Simulation summary

| Compound | Symmetry | System | Functional | Remark | Result |
|---|---|---|---|---|---|
| α-cristobalite SiO<sub>2</sub>(101) at a hydroxyl coverage of 4.9 nm⁻² (one OH per silanol Si) | - | reaction Mg-O-H* + Sn(NMe2)4 → Mg-O-Sn(NMe2)3* + HNMe2 (next cycle's ligand exchange; following O-H* + MgCp2 → O-Mg(C5H5)* + CpH and then O-Mg(C5H5)* + H2O → O-Mg(OH)* + CpH; the grafted Mg is bonded to two O and one OH of the surface), 1.63 nm² cell | HSE06-D3(BJ)//r²SCAN+rVV10 | r2SCAN+rVV10 missed its lab check on barriers; a barrierless path may exist; the reference surface relaxed to a lower form; the starting fragment isn't quite the equation's | activation energy from the adsorbed state 0.34 eV; transition-state energy relative to the separated reactants -1.70 eV; reverse activation energy relative to the adsorbed products 0.74 eV; overall barrier height including desorption, max(E<sub>j</sub> − E<sub>i</sub>) over all states i and later states j 0.96 eV |
| Zr in the fcc-Cu Σ9(111)/(-1-15)[1-10] asymmetric tilt GB | - | one solute atom per 1.00 nm² | RPBE | the same calculation in r2SCAN missed its lab check | minimum segregation energy over all sites, relative to a substitutional site in bulk Cu (negative if bound) -0.66 eV |
| P grain boundary diffusion along the Σ9 (221)[1-10] symmetric tilt boundary in fcc Rh | - | - | r²SCAN | this method missed its lab check; may depend on the cell's width | minimum activation energy over directions, referenced to bulk diffusion -1.31 eV; ΔQ + E<sub>seg</sub> for the direction of lowest activation energy, with ΔQ = Q<sub>gb</sub> − Q<sub>bulk</sub> -3.06 eV |
| Co(CH<sub>2</sub>CHCH<sub>2</sub>)(CO)<sub>3</sub>* → Co(CH<sub>2</sub>CHCH)(CO)<sub>3</sub>* + H* on Cl-precovered Co/Si-terminated CoSi(100) (6.4 Cl/nm²) | - | 1.56 nm² cell | optB88-vdW//rev-vdW-DF2 | the same calculation in rev-vdW-DF2 missed its lab check on clean surfaces' barriers; the barrier may be too high, as the path starts above the reactants' lowest state; the surface itself rearranges; the layer rearranges into a higher form than its reference, and a lower one may exist; any barrier to entering the layer is left out | transition-state energy referenced to the vapour-phase reactant 0.05 eV |
| β-Si3N4(0001) with 6.0 NH2 and 6.0 NH per nm² | - | etch step (*N)ZrF3 + HF(g) + H2O(g) → *NH + H2O(g) + ZrF4(g) (HF breaking the last Zr-N back bond, with H2O as the proton's relay; once the site has reacted with 2 HF; Zr in place of the reacting Si atom; the site also has a dative bond to *NH2), 1.50 nm² cell | transition-state theory on RPBE//r²SCAN+rVV10 | r2SCAN+rVV10 missed its lab check on barriers; a higher saddle may lie on the way | log10 of the elementary-step rate constant in s⁻¹ from the adsorbed state at T = 25 °C -6.6; log10 of the elementary-step rate constant in s⁻¹ from the adsorbed state at T = 250 °C 1.5; log10 of the elementary-step rate constant in s⁻¹ from the adsorbed state at T = 600 °C 5.8 |
| amorphous ternary oxide containing gallium and zinc in a mole ratio of 2 to 1 | - | O atom (of a hydroxyl; neighbours Ga at 1.94 Å (which has 3 O), Zn at 2.10 Å (4 O), Zn at 2.12 Å (4 O); H at 0.971 Å; 0.97 Å from the defect) at interstitial H (charge -1; as a hydroxyl; nearest metals Ga at 2.4 Å, Zn at 2.5 Å, Ga at 2.7 Å, Zn at 2.8 Å and Ga at 2.9 Å) | HSE06 on r²SCAN geometries | such values missed their lab check; a learned potential made the glass; metals trap two of the electrons; includes a lasting rearrangement of the glass | C_Q(¹⁷O) -6.62 MHz; asymmetry parameter η of the electric field gradient tensor 0.74 |
| W2C | P-31m | Fe migration by the vacancy mechanism, on W's site, paired with a vacancy of W | optB86b-vdW on r²SCAN geometries | not checked against measurements; activation energies built on it missed their lab check | activation energy for migration in the [001] direction 2.63 eV; E<sub>m</sub> (3D), upper bound 2.67 eV; highest saddle-point energy for solute jumps, relative to the most stable solute–vacancy pair 1.73 eV |
| SiH<sub>3</sub>SiHSiH<sub>3</sub> on Ru/Si-terminated CsCl-type RuSi(110) precovered with 7.2 Cl atoms per square nanometre | - | 0.97 nm² cell | rev-vdW-DF2 | this method missed its lab check on clean surfaces; the surface itself rearranges; the layer rearranges into a higher form than its reference, and a lower one may exist; an adsorbate has partly split; an adsorbed state may be short-lived; a bond is so stretched that an adsorbate may be little more than its pieces; the clean surface was searched harder than the layer | E<sub>ads</sub> − E<sub>ads</sub>(clean surface), positive if weaker 1.36 eV |
| Ni<sub>3</sub>Si | Pm-3m | interstitial Ar atom, most stable site, Ar taken from Ar gas | PBEsol on rescaled r²SCAN geometries | not checked against measurements; the lowest interstitial has a host atom off its site, which may take a high barrier to reach; in the undisturbed crystal it would dissolve less, bind to vacancies more strongly and perhaps move faster; the small cell strains the interstitial, raising its energy | solution energy without ZPE correction 11.59 eV; impurity solution energy after r2SCAN zero-point correction 11.63 eV |
| bare monoclinic ZrO2(-111) | - | C atom (in C4H9S; bonded to 2 H and 2 C; 2.7 Å above the adsorbate-free surface's top heavy atom) of reacted BuSH (split into C4H9S (on Zr) and H (on O)), coverage 0.75 per nm² | r²SCAN on r²SCAN+rVV10 geometries | other products may be lower | Bader charge on C in the ground state 0.08 e; atoms-in-molecules (AIM) charge on C with the core vacancy present and its charge counted -1.07 e; Bader electrons gained by the adsorbate upon core-hole creation (overestimates the charge transfer) 0.13 |
| amorphous form of Ga<sub>2</sub>O<sub>3</sub> | - | Ga atom (neighbours O at 1.87, 1.88, 2.00 and 2.08 Å; H at 1.77 Å; nearest metal Ga at 2.87 Å; 1.77 Å from the defect) at an O vacancy holding two H (charge +2; as one H on metal and a hydroxyl; the missing O was bonded to 3 Ga; nearest metals Ga at 1.8 Å, Ga at 1.8 Å, Ga at 2.3 Å, Ga at 2.9 Å and Ga at 3.3 Å) | r²SCAN | not checked against measurements; a learned potential made the glass; without the cell's charged background, about 0.2 eV higher per unit of positive charge; with the core hole its sign may differ | initial-state Ga 1s binding energy relative to the average for gallium in the defect-free film 0.84 eV; defect-induced initial-state shift in the Ga 1s binding energy of the same atom 0.84 eV |
| In<sub>3</sub>AlAs<sub>4</sub> | P-43m | Pd dopant on an Al site, an ordered alloy | r²SCAN+rVV10 with HSE06 band edges | spin-orbit coupling matters here, and is left out; less sure for a partly filled d or f shell | ε(+1/0) − E<sub>v</sub> 0.32 eV; E<sub>c</sub> − ε(+1/0) 0.72 eV; ε(0/−1) − E<sub>v</sub> 0.68 eV; E<sub>c</sub> − ε(0/−1) 0.36 eV |